DD-r2SCAN run on β-trisilicon tetranitride, Si-on-N antisite, N site in a shell of 3 Si, mean radius 1.74 Å, charge states 0 and -1 with net moments of 1 μB and 0 μB respectively, the 0 state being metastable (remark: one charge is never the lowest (negative U)) finished: transition level above valence band (0/-1) = 3.19 eV, transition level below conduction band (0/-1) = 3.76 eV
DFT-HSE06 run on zircon-type ZrSiO₄, Gd at the Si position (remark: the host's gap may be too narrow; not checked against measurements; 4f levels left out) finished: transition level above valence band (+2/+1) = 1.34 eV, transition level below conduction band (+2/+1) = 5.11 eV
DD-RSH-CAM run on 2H-WSe2 (P63/mmc), interstitial Cl (remark: a lower state may be missing; this method missed its lab check) finished: transition level above valence band (+1/-1) = 0.21 eV, transition level below conduction band (+1/-1) = 1.30 eV
rev-vdW-DF2 run on cross-layer Mo_TeV_Te complex in suspended monolayer 2H-MoTe₂ (remark: such values missed their lab check) finished: transition level above valence band (+2/+1) = -0.46 eV, transition level below conduction band (+2/+1) = 1.57 eV, transition level relative to the vacuum level (+2/+1) = -5.54 eV, transition level above valence band (+1/0) = 0.04 eV, transition level below conduction band (+1/0) = 1.06 eV, transition level relative to the vacuum level (+1/0) = -5.04 eV
rev-vdW-DF2 run on adsorbed Bi atom (Bi_ad) on free-standing monolayer 1T-SnSe₂ (remark: a shallow level, mostly set by the cell's size; depends on the cell's size; such values missed their lab check) finished: transition level above valence band (+1/0) = 0.40 eV, transition level below conduction band (+1/0) = 0.31 eV, transition level relative to the vacuum level (+1/0) = -5.77 eV
G0W0 from r2SCAN + r2SCAN relaxation energies run on wurtzite beryllium monoxide (P6₃mc), Zr at the Be position (remark: less sure for a partly filled d or f shell; a charge may not be stable; the host's gap may be too narrow; not converged with the cell's size; not checked against measurements) finished: transition level above valence band (-1/-2) = 9.37 eV
DD-RSH-CAM + a hydrogenic model with r2SCAN's band mass run on zinc-blende indium monophosphide, Ta interstitial (remark: a lower state may be missing; spin-orbit coupling matters here, and is left out; less sure for a partly filled d or f shell; this method missed its lab check) finished: transition level above valence band (+1/0) = 1.45 eV, transition level below conduction band (+1/0) = 0.00 eV
DFT-HSE06 run on bixbyite yttrium sesquioxide, Ta interstitial (remark: a lower state may be missing; spin-orbit coupling matters here, and is left out; less sure for a partly filled d or f shell; an unsure finite-size correction; a charge may not be stable; the host's gap may be too narrow; this method missed its lab check) finished: transition level above valence band (+5/+4) = 2.88 eV, transition level below conduction band (+5/+4) = 2.77 eV
DFT-HSE06 run on intralayer W interstitial in freestanding monolayer 2H-WS₂ under 2% biaxial compressive strain (remark: the same atoms are lower as another defect; such values missed their lab check) finished: transition level above valence band (+1/0) = 0.25 eV, transition level below conduction band (+1/0) = 2.30 eV, transition level relative to the vacuum level (+1/0) = -5.78 eV, transition level above valence band (0/-1) = 2.56 eV, transition level below conduction band (0/-1) = -0.01 eV, transition level relative to the vacuum level (0/-1) = -3.48 eV
r2SCAN with HSE06 band edges run on B4C (Cm), interstitial Fe (remark: a lower state may be missing; less sure for a partly filled d or f shell; the host's gap may be too narrow) finished: transition level above valence band (-1/-2) = 3.49 eV, transition level below conduction band (-1/-2) = 0.31 eV
HSEsol run on argutite (germanium(IV) oxide), complex formed by a missing Ge atom and As at the Ge position, lowest-energy structure taken separately for each charge (remark: not checked against measurements) finished: transition level above valence band (-2/-3) = 1.71 eV, pressure coefficient of the transition level's height above the valence band (-2/-3) = 9 meV/GPa, pressure coefficient of the transition level's depth below the conduction band (-2/-3) = 43 meV/GPa
DD-RSH-CAM run on 2H-molybdenum(IV) selenide (P6₃/mmc), Sn at the Mo position finished: transition level above valence band (0/-1) = 0.50 eV, transition level below conduction band (0/-1) = 0.88 eV, transition level above valence band (-1/-2) = 0.97 eV, transition level below conduction band (-1/-2) = 0.42 eV
DD-RSH-CAM run on As2Se3 (C2/m), interstitial Ti (remark: a lower state may be missing; the guest may have taken a host atom's site; less sure for a partly filled d or f shell; a charge may not be stable; this method missed its lab check) finished: transition level above valence band (+4/+3) = 0.04 eV, transition level below conduction band (+4/+3) = 0.90 eV
DD-RSH-CAM run on ZrO2 (Pca21), interstitial Cu (remark: a lower state may be missing; the carriers may be the host's own; less sure for a partly filled d or f shell; this method missed its lab check) finished: transition level above valence band (+3/+2) = 0.33 eV, transition level below conduction band (+3/+2) = 6.14 eV, transition level above valence band (+2/+1) = 3.60 eV, transition level below conduction band (+2/+1) = 2.87 eV, transition level above valence band (+1/-1) = 5.28 eV, transition level below conduction band (+1/-1) = 1.19 eV
DFT-HSE06 run on bixbyite diindium trioxide (Ia3̄), Fe interstitial (remark: a lower state may be missing; less sure for a partly filled d or f shell; the host's gap may be too narrow; this method missed its lab check) finished: transition level above valence band (+3/+2) = 1.33 eV, transition level below conduction band (+3/+2) = 1.28 eV
r2SCAN+rVV10 run on monolayer puckered GeS (free-standing) containing Ge_S (remark: the same atoms are lower as another defect; such values missed their lab check) finished: transition level above valence band (+1/0) = -0.07 eV, transition level below conduction band (+1/0) = 2.05 eV, transition level relative to the vacuum level (+1/0) = -5.41 eV, transition level above valence band (0/-1) = 1.40 eV, transition level below conduction band (0/-1) = 0.58 eV, transition level relative to the vacuum level (0/-1) = -3.93 eV
DFT-HSE06 run on alpha-gallium sesquioxide, Cu at the Ga position (remark: less sure for a partly filled d or f shell; the host's gap may be too narrow; this method missed its lab check) finished: transition level above valence band (0/-1) = 2.16 eV, transition level below conduction band (0/-1) = 2.48 eV
DFT-HSE06 run on cubic diamond (carbon), substitutional As dopant (remark: a less sure level; may be too deep; the host's gap may be too narrow; this method missed its lab check) finished: transition level above valence band (+1/0) = 4.85 eV, transition level below conduction band (+1/0) = 0.45 eV
DFT-r2SCAN run on wurtzite AlN (P63mc), K on Al's site, in its lowest form at each charge (remark: not checked against measurements) finished: transition level above valence band (-1/-2) = 1.72 eV, pressure coefficient of the transition level's height above the valence band (-1/-2) = 8 meV/GPa, pressure coefficient of the transition level's depth below the conduction band (-1/-2) = 34 meV/GPa
DFT-r2SCAN run on elemental silicon-I, complex formed by the O interstitial and the vacancy, lowest-energy structure taken separately for each charge finished: transition level above valence band (0/-1) = 0.64 eV, pressure coefficient of the transition level's height above the valence band (0/-1) = 13 meV/GPa, pressure coefficient of the transition level's depth below the conduction band (0/-1) = -31 meV/GPa
DD-r2SCAN run on hafnium(IV) oxide (HfO₂) (Pca2₁), complex formed by Ti at the Hf position and F at the O position, lowest-energy structure taken separately for each charge (remark: not checked against measurements) finished: transition level above valence band (0/-1) = 5.23 eV, pressure coefficient of the transition level's height above the valence band (0/-1) = 27 meV/GPa, pressure coefficient of the transition level's depth below the conduction band (0/-1) = -15 meV/GPa
DFT-HSE06 run on Re on Zr's site in free-standing monolayer ZrNCl (β) (remark: such values missed their lab check) finished: transition level above valence band (+2/+1) = 0.78 eV, transition level below conduction band (+2/+1) = 2.11 eV, transition level relative to the vacuum level (+2/+1) = -6.65 eV
G0W0 from r2SCAN + r2SCAN relaxation energies run on hawleyite (cadmium monosulfide), C interstitial (remark: a lower state may be missing; an unsure finite-size correction; not converged with the cell's size; not checked against measurements) finished: transition level above valence band (+4/+3) = 0.62 eV, transition level above valence band (+3/+1) = 0.97 eV
HSEsol run on α-Al2O3 (R-3c), F on O's site next to Mg on Al's site, in its lowest form at each charge (remark: not checked against measurements) finished: transition level above valence band (+1/0) = 0.26 eV, pressure coefficient of the transition level's height above the valence band (+1/0) = -7 meV/GPa, pressure coefficient of the transition level's depth below the conduction band (+1/0) = 56 meV/GPa
r2SCAN with HSE06 band edges run on rutile magnesium difluoride, As at the F position (remark: the host's gap may be too narrow) finished: transition level above valence band (+1/0) = 5.29 eV, transition level below conduction band (+1/0) = 4.18 eV, transition level above valence band (0/-1) = 6.87 eV, transition level below conduction band (0/-1) = 2.60 eV, transition level above valence band (-1/-2) = 7.73 eV, transition level below conduction band (-1/-2) = 1.74 eV
G0W0 from r2SCAN + r2SCAN relaxation energies run on CuAu-ordered Ga₀.₅Al₀.₅As (P4̄m2), Ti at the Al position, alloy with ordered site occupancies (remark: less sure for a partly filled d or f shell; not converged with the cell's size; not checked against measurements) finished: transition level above valence band (+1/0) = 0.97 eV
DD-RSH-CAM run on zinc-blende indium monoarsenide (F4̄3m), Nb at the In position (remark: spin-orbit coupling matters here, and is left out; less sure for a partly filled d or f shell; a charge may not be stable; this method missed its lab check) finished: transition level above valence band (+2/+1) = 0.04 eV, transition level below conduction band (+2/+1) = 0.50 eV
DFT-HSE06 run on ordered Ga₀.₁₂₅Al₀.₈₇₅N (Cm), Mo at the Al position, ordered-alloy cell, site 4b, N coordination number 4, mean interatomic distance to these N atoms 1.89 Å (remark: less sure for a partly filled d or f shell; the host's gap may be too narrow) finished: transition level above valence band (0/-1) = 4.36 eV, transition level below conduction band (0/-1) = 0.87 eV
r2SCAN with HSE06 band edges run on fluorite calcium difluoride, N at the F position (remark: the host's gap may be too narrow) finished: transition level above valence band (-1/-2) = 7.23 eV, transition level below conduction band (-1/-2) = 2.22 eV
G0W0 from r2SCAN + r2SCAN relaxation energies run on 4H-SiC (P63mc), Li on C's site, on the 2a site with 4 Si neighbours at a mean 1.89 Å (remark: the host's gap may be too narrow; not converged with the cell's size; not checked against measurements) finished: transition level above valence band (+2/+1) = 1.57 eV
r2SCAN+rVV10 run on N on S's site beside N on S's site in the same plane in free-standing monolayer 2H-MoS2 (remark: such values missed their lab check) finished: transition level above valence band (-1/-2) = 2.01 eV, transition level below conduction band (-1/-2) = -0.24 eV, transition level relative to the vacuum level (-1/-2) = -4.15 eV
DD-RSH-CAM run on Al₃N₄Y (Cm), Cr at the Al position, ordered compound, not a random alloy, Wyckoff site 2a, 4 × N at d_avg = 1.95 Å (remark: less sure for a partly filled d or f shell; a charge may not be stable; this method missed its lab check) finished: transition level above valence band (+3/+1) = 0.25 eV, transition level below conduction band (+3/+1) = 4.02 eV